We ran ωB97X-D3(BJ) on gaseous Ir(OAc) (name: (acetato)iridium) (remark: a ground state's spin is unsure) and found that its E_ZPE is 1.389 eV, its min. harmonic vib. freq. is 25 1/cm and its max. harmonic vib. freq. is 3194 1/cm.

We ran PBEsol on r2SCAN geometries on an Ru atom dissolved interstitially in amorphous AlN (EF = (E_VBM + E_CBM)/2) (remark: not checked against measurements; a learned potential made the glass) and found that its most stable charge state is 0.00 e.

We ran ωB97M-V//PBE0-D3(BJ) on the gas-phase reaction Sc(MeCp)3 → Sc(MeCp)2 + MeCp (remark: not checked against measurements) and found that its enthalpy of reaction at 298 K is 290.4 kJ/mol.

We ran DFT-r2SCAN on B-substituted wurtzite AlN (25% of all cation sites) with neighboring c-plane cation layers filled one by one (stress-free Al36B12N48 supercell, lowest-barrier unconstrained polarization reversal pathway found in 48 f.u.) (remark: not checked against measurements) and found that its polarization reversal barrier is 57.3 meV per formula unit.

When polar orthorhombic ZrO2 (space group Pca2_1) with 3.12% of the cations replaced by Sc and 1.56% of the anions replaced by F (mechanically free, single Zr31ScO63F SQS, monodomain, long axis as 1, polarization as 3, sign of P taken from the fluorite reference) is calculated with r2SCAN+rVV10 (remark: not checked against measurements), the elastic stiffness constant C11 is 375 GPa, the elastic stiffness constant C22 is 384 GPa, the elastic stiffness constant C33 is 374 GPa, the elastic stiffness constant C23 is 126 GPa, the elastic stiffness constant C13 is 109 GPa and the elastic stiffness constant C12 is 146 GPa.

We ran rev-vdW-DF2 on the decomposition of surface-bound RhCl2 to surface-bound RhCl and Cl on Rh(211) already carrying 3.7 Cl adatoms per nm² (cell cross-section 1.07 nm^2) (remark: this method puts whole depositions too far uphill) and found that its ΔEr (each adsorbed species calculated separately) is 0.03 eV.

When the band of the symmetric C-H stretch of CH2 bonded to C and Zn (one mode per cell) at the reacting site after the step O-H* + ZnEt2 → O-ZnEt* + C2H6 on hydroxylated monoclinic HfO2(-111) with terminal and bridging OH densities of 2.3 and 2.3 nm⁻² respectively (supercell cross-section 1.3 nm²) is calculated with rev-vdW-DF2 (remark: such values missed their lab check in r2SCAN+rVV10; the product may have lower forms), the harmonic frequency is 2936 1/cm.

When AlCp adsorbed on Al-terminated Al3Ti(110) is calculated with rev-vdW-DF2 (remark: this method missed its lab check on binding energies), the G_ads (harmonic), 10 Pa, 200 °C is -0.71 eV, the G_ads (harmonic), 10 Pa, 300 °C is -0.47 eV and the G_ads (harmonic), 10 Pa, 400 °C is -0.24 eV.

When an O atom (bonded to 1 Ga and 2 Zn; 2.96 Å from the defect) at an O vacancy (charge 0; the missing O was bonded to 2 Ga and 2 Zn; nearest metals Ga at 1.4 Å, Ga at 1.6 Å, Zn at 2.1 Å, Zn at 2.5 Å and Zn at 3.3 Å) in amorphous InGaZnO_x (In/Ga/Zn molar ratio 1/3/6) is calculated with DFT-r2SCAN (remark: not checked against measurements; a learned potential made the glass; with the core hole its sign may differ), the initial-state ΔBE(O 1s) vs. the O mean in the defect-free film is -0.48 eV and the defect-induced initial-state shift in the O 1s binding energy of the same atom is -0.23 eV.

We ran r2SCAN on r2SCAN+rVV10 geometries on a C atom (bonded to 3 H and C; one of 2 alike) of intact adsorbed HNEt2 on bare NiAl(110) (coverage 1.08 per nm²) and found that its ground-state q_Bader(C) is -0.02 e and its CLS_max − CLS_min for C 1s over like atoms (initial state) is 0.25 eV.

When a single Ir atom adsorbed on Mo(110) at a biaxial strain of −3% is calculated with DFT-PBEsol (remark: the same calculation in r2SCAN+rVV10 missed its lab check on metal adatoms), the adsorption energy relative to the free atom (negative = bound) is -8.106 eV.

When oxygen interstitial in an amorphous HfO2 capacitor stack with TaN(001) electrodes and 4.8 additional O atoms per nm² (N = 8.0×10¹³ cm⁻², 2.2 Å from the electrode's outermost plane at interface 1) is calculated with LAK (remark: one site in one model; only its sign was checked against measurements), the change in electron barrier height, ΔΦB,n (positive = higher EWF) is 0.13 eV.